Task: estimate the DFT-HSE06 result for Ir on Ga's site in wurtzite GaN (P63mc) (charge 0, spin 1, about Cs symmetry).
Answer: sum of Ga atomic spin populations 0.12 electrons, sum of Ir atomic spin populations 1.25 electrons and sum of N atomic spin populations 0.63 electrons